In3Al2NSb4 (space group Imm2, No. 44) by rMS-RPBEl -> density of states within about 0.2 eV of the Fermi energy 0.076 states/eV per atom
NaGaSTe (space group P-3m1, No. 164), on the lattice of InGaSTe by HSE06+D3(BJ) -> density of states within about 0.2 eV of the Fermi energy 0.586 states/eV per atom
MoCo3 intermetallic (space group Pmmn, No. 59) by r2SCAN -> density of states within about 0.2 eV of the Fermi energy 0.643 states/eV per atom, degree of spin polarisation around EF -9.68 %, largest local spin magnetic moment μ_spin 1.328 μB
rutile-type ruthenia, +1.5% uniaxial strain along [100], other dimensions held by HSE12s -> density of states within about 0.2 eV of the Fermi energy 0.128 states/eV per atom, E(ε) − E(0) 2.720 meV atom⁻¹, stress along the uniaxial loading direction (positive for tension) 5.738 GPa